Computed values

Calculations on a neutral vacancy on the nitrogen sublattice (V_{N}) in In3NP2 (P3m1) (biaxial ε∥ = +0.8% in (0001) ({111} in cubic indices), 24 atoms/cell, μi from the pure elements) with DFT-PBEsol (remark: doubtful) yield an E_f of 0.15 eV. With r2SCAN+rVV10, we obtain for a neutral Zr-on-Sn antisite (site 1 of 2) in Au4Hf2ZrSn4 (I-42m) (33-atom cell, from the pure elements) an E_f of 2.14 eV. Calculations on neutral nitrogen at an interstitial site (N_{i}) in Cr5S8 (C2/m) (in the chromium-rich limit, using a cell of 26 atoms) with DFT-HSE06 (remark: not the ground state; doubtful: it includes the strain energy of another functional's geometry) yield an E_f of 2.25 eV. With r2SCAN+SOC, we obtain for a neutral sulfur interstitial (S_{i}) in Mg2STe (I-42d) (32-atom supercell, elemental reference states) (remark: doubtful: it includes the strain energy of another functional's geometry) an E_f of 0.85 eV. With DFT-PBEsol, we obtain for a neutral vacancy on the hafnium sublattice (V_{Hf}) (site 2 of 2) in Hf3Si (I4/mmm) (in the hafnium-rich limit, using a cell of 36 atoms) (remark: doubtful) an E_f of 1.09 eV. With SevenNet-l3i5+D3(BJ) (machine-learned potential), we obtain for neutral lithium at an interstitial site (Li_{i}) in Al4GaIn3N8 (P3m1) (48-atom supercell, elemental reference states) an E_f of 1.08 eV. With DFT-PBEsol, we obtain for neutral krypton at an interstitial site (Kr_{i}) in MnMg2BaSe4 (Cmcm) (32-atom supercell, elemental reference states) an E_f of 2.68 eV. Calculations on a neutral B vacancy (site 2 of 2) in Ca4LuB3O10 (Cm) (36-atom cell, from the pure elements) with MACE-MPA-0 (machine-learned potential) yield an E_f of 8.24 eV. With DFT-r2SCAN, we obtain for a neutral Ni vacancy (site 5 of 5) in MnFeNi14 (P4/mmm) (32-atom cell, from the pure elements) (remark: doubtful: it includes the strain energy of another functional's geometry) an E_f of 1.59 eV. Calculations on a neutral vacancy on the sulfur sublattice (V_{S}) (5-fold site) in Sr4GeS5 (I4) (40-atom supercell, elemental reference states) with mBEEF (remark: doubtful: it includes the strain energy of another functional's geometry) yield an E_f of 3.82 eV. With AM05, we obtain for a neutral vacancy on the lead sublattice (V_{Pb}) (site 1 of 3) in Pb3MgS3Se (P1) (32-atom supercell, elemental reference states) (remark: doubtful: it includes the strain energy of another functional's geometry) an E_f of 2.34 eV. Calculations on a neutral As vacancy (site 3 of 6) in InGaAl4As6 (P3m1) (48-atom cell, from the pure elements) with DFT-HSE06 (remark: doubtful: it includes the strain energy of another functional's geometry) yield an E_f of 4.36 eV. Calculations on a neutral cobalt antisite on the chromium site (Co_{Cr}) in FeCrCoO4 (Imma) (28-atom supercell, elemental reference states) with DFT-PBEsol (remark: not the ground state; doubtful) yield an E_f of 1.87 eV. With DFT-r2SCAN, we obtain for a neutral vacancy on the tin sublattice (V_{Sn}) (6-fold site) in Sn4AuPd2 (R-3m) (28-atom supercell, elemental reference states) an E_f of 1.39 eV. Calculations on a neutral iron antisite on the molybdenum site (Fe_{Mo}) (8-fold site) in FeMo3V4 (P4/mmm) (32-atom supercell, elemental reference states) with optPBE-vdW (remark: doubtful: it includes the strain energy of another functional's geometry) yield an E_f of -0.25 eV. With DFT-PBEsol, we obtain for a neutral indium antisite on the gold site (In_{Au}) (5-fold site) in Al4InAu3Ca2 (P-4m2) (30-atom supercell, elemental reference states) an E_f of 1.43 eV.